Simulation summary

Compound  Symmetry  Theory  Result
CaPtIn₃  I4mm, no. 107  r2SCAN  volume 24.5 Å³/atom
La₄Co₂Sn  Cc, no. 9  r2SCAN  La–Co nearest-neighbor distance 2.34 Å; Co–Sn nearest-neighbor distance 2.65 Å